Task: estimate the DFT (PBEsol) result for a Re-on-Sn substitution in SnS$_{2}$ in I4$_{1}$/amd (1 in 8).
Answer: substitution energy 0.81 eV

Q: What does HISS give for CaPtPdGa2 in P4/nmm?
A: The density of states within about 0.2 eV of the Fermi level is 0.342 states/eV per atom.

Q: What does r²SCAN+D3(BJ) give for a sheet of Ta2ReS5Se in Cm (2 layers)?
A: The density of states within about 0.2 eV of the Fermi level is 0.381 states/eV per atom.

Q: What does HSE06 hybrid DFT give for the (100) surface of Ba3LaO4 in I4/mmm (13.4 Å film) (remark: doubtful: it includes the strain energy of another functional's geometry)?
A: The surface energy is 0.29 J/m².

Task: estimate the DFT (PBEsol) result for Cd_Ag (site 2 of 2) in Ag3SnSe4 in No. 121 (substituted fraction x = 1/12).
Answer: density of states within about 0.4 eV of the Fermi level 0.436 states/eV per atom

Q: What does HSE06 hybrid DFT give for Ga_B (3-fold site) in Ru2B3 in No. 194 (2.38% Ga-doped)?
A: The density of states within about 0.4 eV of the Fermi level is 0.143 states/eV per atom.

Task: estimate the r2SCAN meta-GGA result for HfMoZr4N6 in No. 6.
Answer: density 8.589 g/cm³, mean distance to the nearest neighbour 2.234 Å, lattice constant a 5.554 Å, lattice constant b 3.215 Å, lattice constant c 7.832 Å and β of the conventional cell 90.02 °

Task: estimate the HISS result for a (001)-oriented FeNi2 surface in No. 63 (slab thickness = 5.2 Å) (remark: doubtful: the cells may be in different spin or electronic states, so their differences needn't come from the stated change).
Answer: net magnetic moment 1.74 μB per atom